First-principles data

At the TPSS level, SiC in P3m1 (remark: doubtful: it includes the strain energy of another functional's geometry) shows a relative total energy (P63mc phase taken as zero) of 0.93 meV per atom. At the RPA@r²SCAN level, InSeBr in P21/m shows a relative total energy (P63mc phase taken as zero) of 12.14 meV per atom. At the RPA@r²SCAN level, Te2Se in P63mc (started as Cmc21) shows a relative total energy (P63mc phase taken as zero) of 0.05 meV per atom.